Crystal & Space group & Case & Method & Remark & Result \\
\hline
Ti₂CrN₃(001) slab & No. 71 & 8.8 Å film & PET-OMat-S (machine-learned potential) & - & surface energy 2.35 J/m² \\
ScGaO₃ & No. 161 & - & DFT (r2SCAN) & - & shear modulus (Hill average) 83.60 GPa; Young's modulus (Hill average) 219.3 GPa; elastic constant C11 346.7 GPa; elastic constant C12 176.1 GPa; elastic constant C13 117.0 GPa; elastic constant C33 266.7 GPa \\
Ba₂HfZrO₆ & No. 123 & substitutional F impurity at the O site (next to 1 Hf and 1 Zr), 4.17% F & DFT (r2SCAN) & - & lattice constant a 4.189 Å; lattice constant c 8.430 Å; mean distance from the doped site to its 2 nearest neighbours 2.230 Å; change in volume per atom 0.466 % \\
β-SrSi2 & I41/amd & (110) surface, 4.7 Å film & PBE+D4 & doubtful: it includes the strain energy of another functional's geometry & surface energy 0.77 J/m² \\
Cd₄S₃Te(112̄0) slab & No. 166 & 7.8 Å film & DFT (PBEsol) & - & calculated band gap 0.21 eV \\
Sn₂SiGe₃ & No. 156 & substitutional In impurity at the Sn site (site 2 of 2), 12.5% In & DFT-LDA & - & density of states within about 0.4 eV of the Fermi level 0.119 states/eV per atom \\
SrCdF₄ & No. 166 & - & DFT (PBEsol) & - & lattice constant a 3.950 Å; lattice constant c 19.19 Å; density 5.302 g/cm³; mean distance to the nearest neighbour 2.357 Å; shortest distance between two atoms 2.306 Å \\
zinc silicon nitride (ZnSiN₂) & No. 160 & substitutional O impurity at the N site (next to 3 Si and 1 Zn), 1 in 14 & PBE0 & - & calculated widest gap near the Fermi level 1.298 eV; calculated gap between filled and empty levels 0.000 eV \\
rutile nickel(II) fluoride & No. 136 & substitutional S impurity at the F site, under -0.8% of biaxial strain in the (001) plane, 1 in 16 & DFT (PBEsol) & - & calculated gap between filled and empty levels 0.127 eV \\
fcc ruthenium(110) slab & - & 5.4 Å film & DFT (PBEsol) & - & density of states within about 0.2 eV of the Fermi level 1.439 states/eV per atom \\
rock-salt cesium fluoride(110) slab & No. 225 & 6.3 Å film & HSE06@PBE & - & ionization potential 6.70 eV \\
HfZrTi2Si8 & Cm & As substituting for Si (site 5 of 6), 1 in 16 & DFT (PBE) & - & lattice constant a 7.255 Å; lattice constant b 7.251 Å; lattice constant c 7.364 Å; mean distance from the doped site to its 6 nearest neighbours 2.595 Å; change in volume per atom 1.054 % \\